DFT results

* hexagonal SmPtAs in P6_3/mmc: r2SCAN phonon energy ħω below which 50% of the resistivity ρ(77 K) arises 10 meV
* monoclinic AgZnGaS3 in Cm: r2SCAN static k value 9.0
* monoclinic Cu2CdGeSeS3 in Cm, T = 300 K: r2SCAN cubic anharmonic force as a percentage of the harmonic force at classical thermal displacements 22, % of heat-carrying phonon scattering from 4ph processes 15, percent of lattice heat conduction due to interband phonon tunneling 3
* cubic antiperovskite Ca3BiN, electron transport: r²SCAN + spin-orbit coupling (remark: The undoped crystal's own electrons and holes change the coefficient by 10 μV/K or more up to 10¹⁸ per cm³ at 600 K and up to 10¹⁹ at 900 K, and the second set's often at heavier doping and lower temperature too. Those values, of which some even have their sign reversed, hang on the gap, and on giving electrons and holes the same relaxation time. r2SCAN usually makes a gap too narrow. HSE06 gives these bands a gap of 0.63 eV) largest ratio of power factor to scattering time at room temperature 4.7 ×10¹⁰ W/(m K² s), largest ratio of power factor to scattering time at 600 K 14 ×10¹⁰ W/(m K² s), largest ratio of power factor to scattering time at 900 K 26 ×10¹⁰ W/(m K² s)
* Mg(NH3)2Cl2 in Imma: r²SCAN+rVV10 vibrational Helmholtz energy A_vib at 50 K 200 meV/atom, vibrational Helmholtz energy A_vib at 100 K 198 meV/atom, vibrational Helmholtz energy A_vib at 200 K 189 meV/atom, vibrational Helmholtz energy A_vib at 298 K 174 meV/atom, vibrational Helmholtz energy A_vib at 600 K 103 meV/atom, vibrational Helmholtz energy A_vib at 1000 K -32 meV/atom
* triclinic MnSi4P4 in P1: r2SCAN (remark: has imaginary modes; without LO-TO splitting) highest Γ-point phonon frequency 509 cm^-1
* Ca11Si4O18S in I4/mmm, holes: r²SCAN + spin-orbit coupling absolute Seebeck coefficient S(T = 300 K) at doping level N = 1e+18 cm⁻³ 672 μV K⁻¹, absolute Seebeck coefficient S(T = 300 K) at doping level N = 1e+19 cm⁻³ 473 μV K⁻¹, absolute Seebeck coefficient S(T = 300 K) at doping level N = 1e+20 cm⁻³ 273 μV K⁻¹, absolute Seebeck coefficient S(T = 300 K) at doping level N = 1e+21 cm⁻³ 64 μV K⁻¹
* rhombohedral Cr2AlC in R-3m: r2SCAN square root of the c-axis mean-square displacement (MSD) of Cr at 298 K 0.061 Å, root mean square atomic displacement (Cr, ⊥ c, 298 K) 0.060 Å, square root of the c-axis mean-square displacement (MSD) of Al at 298 K 0.067 Å, root mean square atomic displacement (Al, ⊥ c, 298 K) 0.087 Å, square root of the c-axis mean-square displacement (MSD) of C at 298 K 0.072 Å, root mean square atomic displacement (C, ⊥ c, 298 K) 0.063 Å